DFT results

HfPt2Ag (P4/mmm) by PBEsol => DOS within ~0.4 eV of EF 0.272 states/eV per atom
Sr2AuCu3Sn4 (P-4m2), neutral Sr vacancy, 30-atom cell by PBEsol => DOS within ~0.4 eV of EF 0.436 states/eV per atom
MoPt2-type WPt2 by r2SCAN => DOS within ~0.4 eV of EF 0.496 states/eV per atom
Sn2Si5C6Ge (R3m), B_C defect (site 6 of 6), 5.56% B by LDA => DOS within ~0.4 eV of EF 0.093 states/eV per atom